{"compound": "gas-phase dissociation Si(NMe2)3(OMe)⁺ → Si(NMe2)2(OMe) + NMe2⁺", "method": "ωB97M-V//ωB97X-D3(BJ)", "remark": "not checked against measurements; a ground state's spin is unsure; the ion is taken intact, though it has a lower isomer", "dissociation energy at 0 K [eV]": 5.89}
{"compound": "fcc copper", "system": "Ir_Cu center", "method": "DFT (PBEsol)", "remark": "this method missed its lab check", "change in formation energy at a hydrostatic volume change of -1.5% [meV]": 61, "change in formation energy at a hydrostatic volume change of +1.5% [meV]": -55, "change in formation energy at -2% biaxial strain in the (111) plane [meV]": 115, "change in formation energy at +2% biaxial strain in the (111) plane [meV]": -81, "change in formation energy at -1% strain under uniaxial stress along [100] [meV]": 6, "change in formation energy at +1% strain under uniaxial stress along [100] [meV]": -7}
{"compound": "amorphous In-Zn-O with In:Zn = 1:1", "system": "O atom (bonded to 3 In and 1 Zn; 2.48 Å from the defect) at an O vacancy holding two H (charge 0; as two H on metals; the missing O was bonded to 4 In; nearest metals In at 2.1 Å, In at 2.1 Å, In at 2.3 Å, In at 2.5 Å and In at 3.5 Å)", "method": "r2SCAN meta-GGA", "remark": "not checked against measurements; a learned potential made the glass; includes a lasting rearrangement of the glass; with the core hole its sign may differ", "initial-state O 1s binding-energy shift (relative to its element's mean in the defect-free film) [eV]": -0.07, "initial-state O 1s binding-energy shift (relative to the same atom without the defect) [eV]": 0.44}
{"compound": "the reaction MoO2Br2* + BH2* → MoO2Br* + BH2Br* on Mo(321)", "method": "optB88-vdW//rev-vdW-DF2", "remark": "this method puts whole depositions too far uphill", "reaction energy (each species adsorbed separately) [eV]": 0.88}
{"compound": "reduced-density amorphous InGaZnO4 (ρ = 5.53 g cm⁻³)", "system": "O atom (bonded to 2 In and 2 Zn; 2.70 Å from the defect) at an O vacancy (charge +2; the missing O was bonded to 2 Ga and 3 Zn; nearest metals Zn at 2.1 Å, Ga at 2.2 Å, Zn at 2.4 Å, Zn at 2.4 Å and Ga at 2.8 Å)", "method": "r2SCAN meta-GGA", "remark": "not checked against measurements; a learned potential made the glass; includes a lasting rearrangement of the glass; without the cell's charged background, about 0.2 eV higher per unit of positive charge; with the core hole its sign may differ", "initial-state O 1s binding-energy shift (relative to its element's mean in the defect-free film) [eV]": 0.42, "initial-state O 1s binding-energy shift (relative to the same atom without the defect) [eV]": 0.24}
{"compound": "ligand-dissociation step Rh(cyclo[C(CH2)CHCHCHCH])* ⟶ Rh* + cyclo[C(CH2)CHCHCHCH]* at the Rh(211) surface", "method": "optB88-vdW//rev-vdW-DF2", "remark": "the same calculation in rev-vdW-DF2 missed its lab check", "activation barrier from the adsorbed reactant [eV]": 0.48}
{"compound": "HF-adsorbed GaAs(110) (surface density 0.7 HF nm⁻², no preadsorbed species)", "system": "reaction HF(g) → HF(surface, split or whole), 1.35 nm² cell", "method": "RPBE//r²SCAN+rVV10", "remark": "r2SCAN+rVV10 missed its lab check on metals", "mean reaction energy (from zero up to this coverage) [eV]": -0.49}
{"compound": "amorphous Ga-Zn-O with Ga:Zn = 1:5", "system": "Zn atom (neighbours O at 1.89 and 1.97 Å; H at 1.58 Å; nearest metal Zn at 3.16 Å; 1.58 Å from the defect) at an O vacancy holding one H (charge 0; as H on metal; the missing O was bonded to 1 Ga and 3 Zn; nearest metals Ga at 1.7 Å, Zn at 2.1 Å, Zn at 2.1 Å, Zn at 2.5 Å and Ga at 3.2 Å)", "method": "r2SCAN meta-GGA", "remark": "a learned potential made the glass; this form is never the stable one in HSE06", "net s spin on the atom (in its PAW sphere) [electrons]": -0.002, "net p spin on the atom (in its PAW sphere) [electrons]": 0.011, "net d spin on the atom (in its PAW sphere) [electrons]": 0.010}